{"compound": "HfZrSe4 (hafnium zirconium selenide)", "space_group": "I-4m2, tetragonal", "method": "PBE", "remark": "doubtful", "shear modulus (Hill average) [GPa]": 30.20, "Young's modulus (Hill average) [GPa]": 73.12, "elastic constant C11 [GPa]": 166.9, "elastic constant C12 [GPa]": 25.88, "elastic constant C13 [GPa]": 13.27, "elastic constant C33 [GPa]": 36.51}
{"compound": "ZrSSe", "space_group": "P3m1, trigonal", "method": "rev-vdW-DF2", "shear modulus (Hill average) [GPa]": 24.56, "Young's modulus (Hill average) [GPa]": 59.75, "elastic constant C11 [GPa]": 120.8, "elastic constant C12 [GPa]": 24.91, "elastic constant C13 [GPa]": 8.61}
{"compound": "LaSi2TaO8", "space_group": "I-4m2, tetragonal", "method": "MACE-MPA-0 (machine-learned potential)", "shear modulus (Hill average) [GPa]": 68.92, "Young's modulus (Hill average) [GPa]": 183.2, "elastic constant C11 [GPa]": 314.2, "elastic constant C12 [GPa]": 57.01, "elastic constant C13 [GPa]": 123.6, "elastic constant C33 [GPa]": 414.5}
{"compound": "ScIn4SbAs5N", "space_group": "P3m1, trigonal", "method": "PET-OMat-S (machine-learned potential)", "shear modulus (Hill average) [GPa]": 9.41, "Young's modulus (Hill average) [GPa]": 26.42, "elastic constant C11 [GPa]": 59.06, "elastic constant C12 [GPa]": 49.00, "elastic constant C13 [GPa]": 33.90, "elastic constant C33 [GPa]": 62.77}
{"compound": "AgZnAs (silver zinc arsenide)", "space_group": "F-43m, cubic", "method": "SevenNet-l3i5 (machine-learned potential)", "shear modulus (Hill average) [GPa]": 6.00, "Young's modulus (Hill average) [GPa]": 17.47, "elastic constant C11 [GPa]": 73.19, "elastic constant C12 [GPa]": 64.26, "elastic constant C44 [GPa]": 7.31, "Poisson's ratio (Hill average)": 0.457}
{"compound": "Ni-In compound Ni3In2", "space_group": "R-3m, rhombohedral", "method": "PET-OMat-S (machine-learned potential)", "shear modulus (Hill average) [GPa]": 47.38, "Young's modulus (Hill average) [GPa]": 124.0, "elastic constant C11 [GPa]": 185.8, "elastic constant C12 [GPa]": 87.76, "elastic constant C13 [GPa]": 56.94, "elastic constant C33 [GPa]": 199.3}
{"compound": "Ni-Pt-Pd compound Ni2PtPd", "space_group": "P4/mmm, tetragonal", "method": "MACE-MPA-0 (machine-learned potential)", "shear modulus (Hill average) [GPa]": 80.38, "Young's modulus (Hill average) [GPa]": 212.6, "elastic constant C11 [GPa]": 305.2, "elastic constant C12 [GPa]": 120.5, "elastic constant C13 [GPa]": 171.7, "elastic constant C33 [GPa]": 258.1}
{"compound": "Co-Ag compound CoAg", "space_group": "P-6m2, hexagonal", "method": "SevenNet-l3i5 (machine-learned potential)", "shear modulus (Hill average) [GPa]": 44.28, "Young's modulus (Hill average) [GPa]": 119.8, "elastic constant C11 [GPa]": 225.3, "elastic constant C12 [GPa]": 144.0, "elastic constant C13 [GPa]": 71.08, "elastic constant C33 [GPa]": 213.9}
{"compound": "Fe3Pt4Ni5", "space_group": "Amm2", "method": "EAM (force field)", "shear modulus (Hill average) [GPa]": 52.36, "Young's modulus (Hill average) [GPa]": 143.9}
{"compound": "InGa2AlSb4 (indium gallium aluminum antimonide)", "space_group": "Cm, monoclinic", "method": "PET-OMAD-S (machine-learned potential)", "shear modulus (Hill average) [GPa]": 23.72, "Young's modulus (Hill average) [GPa]": 60.80, "Poisson's ratio (Hill average)": 0.281, "Vickers hardness (empirical estimate) [GPa]": 3.582, "longitudinal speed of sound in a polycrystal [km/s]": 3.837, "transverse speed of sound in a polycrystal [km/s]": 2.117}
{"compound": "ZnHgTe2 (zinc mercury telluride)", "space_group": "P3m1, trigonal", "system": "fixed CdHgTe2 cell", "method": "PET-MAD-S 1.6 (machine-learned potential)", "shear modulus (Hill average) [GPa]": 16.77, "Young's modulus (Hill average) [GPa]": 40.97, "elastic constant C11 [GPa]": 47.38, "elastic constant C12 [GPa]": 15.32, "elastic constant C13 [GPa]": 8.76, "elastic constant C33 [GPa]": 60.35}
{"compound": "SnGe (tin germanide)", "space_group": "P6_3mc, hexagonal", "method": "PBE", "shear modulus (Hill average) [GPa]": 28.67, "Young's modulus (Hill average) [GPa]": 71.39, "energy relative to the P3m1 structure [meV/atom]": -34.24, "Poisson's ratio (Hill average)": 0.245, "Vickers hardness (empirical estimate) [GPa]": 4.330, "longitudinal speed of sound in a polycrystal [km/s]": 3.993}
{"compound": "LuH2Cl", "space_group": "P6/mmm", "method": "PBEsol", "shear modulus (Hill average) [GPa]": 28.46, "Young's modulus (Hill average) [GPa]": 74.76, "elastic constant C11 [GPa]": 133.7, "elastic constant C12 [GPa]": 40.20, "elastic constant C13 [GPa]": -0.86, "elastic constant C33 [GPa]": 268.6}
{"compound": "Co-Ni-Au-Sn compound CoNiAu2Sn4", "space_group": "P2/m, monoclinic", "method": "PET-OMat-S (machine-learned potential)", "shear modulus (Hill average) [GPa]": 37.14, "Young's modulus (Hill average) [GPa]": 98.39, "Poisson's ratio (Hill average)": 0.325, "longitudinal speed of sound in a polycrystal [km/s]": 3.736, "transverse speed of sound in a polycrystal [km/s]": 1.904, "elastic Debye temperature [K]": 234.1}
{"compound": "silver chloride (AgCl)", "space_group": "F-43m, cubic", "experiment": "AgCl (Fm-3m): shear modulus = 7.1 GPa; AgCl (face centered cubic, Fm-3m): Young's modulus = 19.98 GPa", "method": "LDA", "shear modulus (Hill average) [GPa]": 1.32, "Young's modulus (Hill average) [GPa]": 3.91, "elastic constant C11 [GPa]": 49.69, "elastic constant C12 [GPa]": 48.48, "elastic constant C44 [GPa]": 2.20}
{"compound": "TaV4Si3 (tantalum vanadium silicide)", "space_group": "I4/mcm, tetragonal", "method": "PET-OMAD-S (machine-learned potential)", "shear modulus (Hill average) [GPa]": 105.5, "Young's modulus (Hill average) [GPa]": 266.7, "elastic constant C11 [GPa]": 394.2, "elastic constant C12 [GPa]": 102.2, "elastic constant C13 [GPa]": 100.4, "elastic constant C33 [GPa]": 313.3}